{"formula": "Ta5Rh", "sg": "P4/mmm", "case": "Sn dopant on a Ta site (site 2 of 3), 1-in-20 replacement", "xc": "AM05", "near-Fermi-level density of states (DOS, window half-width ≈ 0.4 eV) [states/eV per atom]": 0.803}
{"formula": "Ta3ReS6Se2", "sg": "Cm", "case": "Sb dopant on a Se site, 1-in-4 replacement", "xc": "HSE06+D3(BJ)", "substitution energy E_sub [eV]": 1.9}